First-principles data

LaSi2 (No. 141), C_i–V_La pair by GGA-PBEsol (remark: not checked against measurements) -> ΔE_f relative to the most stable C site (La-rich limit set by E_f = 0 for a native defect) 3.72 eV, ΔE_f relative to the most stable C site (Si-rich limit set by E_f = 0 for a native defect) 0.08 eV, formation energy relative to the most stable C site, at the midpoint of the chemical potential range 1.54 eV
Al5Mo (R-3c), rearranged defect that began as C on Mo's site by r²SCAN (remark: not checked against measurements; a host atom left its site as it relaxed) -> ΔE_f relative to the most stable C site (Al-rich limit set by E_f = 0 for a native defect) 0.00 eV, ΔE_f relative to the most stable C site (Mo-rich limit set by E_f = 0 for a native defect) 2.55 eV, formation energy relative to the most stable C site, at the midpoint of the chemical potential range 1.18 eV
Al8Mo3 (C2/m), interstitial C next to a vacancy of Al, vacancy on the 4i Al site whose nearest neighbor is Al at 2.68 Å, cell with β = 101° by RPBE (remark: not checked against measurements; it's magnetic in only some functionals) -> ΔE_f relative to the most stable C site (Al-rich limit set by E_f = 0 for a native defect) 1.64 eV, ΔE_f relative to the most stable C site (Mo-rich limit set by E_f = 0 for a native defect) 0.75 eV, formation energy relative to the most stable C site, at the midpoint of the chemical potential range 1.20 eV
AuAl (P21/m), C at a vacancy of Au near Au on Al's site, replacing one 2e Al atom whose nearest neighbor is Au at 2.61 Å, cell with β = 92° by GGA-PBEsol (remark: not checked against measurements; a lower pair with a displaced host atom isn't counted; may depend on the cell's size) -> ΔE_f relative to the most stable C site (Au-rich limit set by E_f = 0 for a native defect) 0.22 eV, ΔE_f relative to the most stable C site (Al-rich limit set by E_f = 0 for a native defect) 2.03 eV, formation energy relative to the most stable C site, at the midpoint of the chemical potential range 1.08 eV
Al4Ca (No. 139), rearranged defect that started as C on the Al site, relaxed from a start on the 4d Al site by RPBE (remark: not checked against measurements; a host atom left its site as it relaxed; may depend on the cell's size) -> ΔE_f relative to the most stable C site (Al-rich limit set by E_f = 0 for a native defect) 0.66 eV, ΔE_f relative to the most stable C site (Ca-rich limit set by E_f = 0 for a native defect) 0.33 eV, formation energy relative to the most stable C site, at the midpoint of the chemical potential range 0.34 eV
WSi2 (I4/mmm), off-center C on W's site by r²SCAN (remark: not checked against measurements; may not be converged with the cell's size) -> ΔE_f relative to the most stable C site (W-rich limit set by E_f = 0 for a native defect) 6.11 eV, ΔE_f relative to the most stable C site (Si-rich limit set by E_f = 0 for a native defect) 0.00 eV, formation energy relative to the most stable C site, at the midpoint of the chemical potential range 1.98 eV